Computed values

Compound	Space group	System	Theory	Remark	Result
Cu2HfS3	P21/m	electrons	r²SCAN + spin-orbit coupling	The undoped crystal's own electrons and holes change the coefficient by 10 μV/K or more up to 10¹⁸ per cm³ at 600 K and up to 10¹⁹ at 900 K, and the second set's often at heavier doping and lower temperature too. Those values hang on the gap, and on giving electrons and holes the same relaxation time. r2SCAN usually makes a gap too narrow. HSE06 gives these bands a gap of 1.40 eV	largest ratio of power factor to scattering time at 300 K 14 ×10¹⁰ W/(m K² s); largest ratio of power factor to scattering time at 600 K 22 ×10¹⁰ W/(m K² s); largest ratio of power factor to scattering time at 900 K 28 ×10¹⁰ W/(m K² s)
barium manganese fluoride (BaMnF4)	Cmc21	-	PBEsol+U	-	maximum thickness-shear electromechanical coupling coefficient k² 7.0 %; highest transverse thin-film piezoelectric coefficient e_31,f 0.66 C/m2; (e_31,f²/ε)_max 3.6 GPa
NiAs2O4	P42/mbc	at 600 kelvin	r²SCAN+U	-	frequency ω at which the normalized cumulative κ_L of 100 nm grains reaches 50% 62 cm⁻¹; frequency ω at which the normalized cumulative κ_L of 100 nm grains reaches 90% 277 cm⁻¹
strontium aluminum germanide (Sr3Al2Ge2)	Immm	-	HSE06 + spin-orbit coupling	-	σ_c/τ (undoped, 300 K) 12 ×10¹⁸ per Ω m s; σ_c/τ (undoped, 600 K) 12 ×10¹⁸ per Ω m s; σ_c/τ (undoped, 900 K) 12 ×10¹⁸ per Ω m s
half-Heusler ScPdBi	F-43m	holes	HSE06 + spin-orbit coupling	-	Seebeck coefficient at 600 K and a carrier concentration of 1e+18 cm⁻³ 41 μV K⁻¹; Seebeck coefficient at 600 K and a carrier concentration of 1e+19 cm⁻³ 146 μV K⁻¹; Seebeck coefficient at 600 K and a carrier concentration of 1e+20 cm⁻³ 141 μV K⁻¹; Seebeck coefficient at 600 K and a carrier concentration of 1e+21 cm⁻³ 42 μV K⁻¹
hexagonal Ho(OH)3	-	holes	DFT-HSE06	-	Seebeck coefficient at 900 K and a carrier concentration of 1e+18 cm⁻³ 712 μV K⁻¹; Seebeck coefficient at 900 K and a carrier concentration of 1e+19 cm⁻³ 514 μV K⁻¹; Seebeck coefficient at 900 K and a carrier concentration of 1e+20 cm⁻³ 321 μV K⁻¹; Seebeck coefficient at 900 K and a carrier concentration of 1e+21 cm⁻³ 159 μV K⁻¹
antiperovskite Ca3SnO	-	at 300 kelvin	DFT-r2SCAN	-	median heat-carrier MFP 13 nm; median speed of heat-carrying phonons 2.7 km/s; median phonon lifetime (heat-carrying modes) 6.4 ps
CaMnSiO4	Pnma	-	r²SCAN+U	-	phonon free energy at 50 K 76 meV atom⁻¹; phonon free energy at 100 K 74 meV atom⁻¹; phonon free energy at 200 K 66 meV atom⁻¹; phonon free energy at 298 K 51 meV atom⁻¹; phonon free energy at 600 K -29 meV atom⁻¹; phonon free energy at 1000 K -189 meV atom⁻¹
MgHgTe2	R3m	at 300 K	r²SCAN+rVV10	-	κ_lat 1.6 W/m·K; k_L (no isotope scattering) 1.6 W/m·K; phonon thermal conductivity κ_ph in grains of size 100 nm 1.1 W/m·K; lattice thermal diffusivity α_L 1.3 mm²/s; C_V/V 1.17 MJ/(m³ K); heat-capacity-weighted anharmonic linewidth-to-frequency ratio in percent 5.8
CrO2F2	P21/c	-	r²SCAN and r²SCAN+rVV10	-	total (electronic + ionic) dielectric constant 5.3
Pb2(SeO4)F2	C2/c	-	DFT-r2SCAN	-	square root of the a-axis mean-square displacement of O at 298 K 0.138 Å; rms displacement of O along the b axis at 298 K 0.137 Å; rms displacement of O along c at 298 K 0.133 Å; square root of the a-axis mean-square displacement of F at 298 K 0.152 Å; rms displacement of F along the b axis at 298 K 0.146 Å; rms displacement of F along c at 298 K 0.129 Å
rubidium iron iodide (Rb2FeI4)	P21	-	r²SCAN+U+rVV10	-	calculated E_g (nonpolar reference) 2.64 eV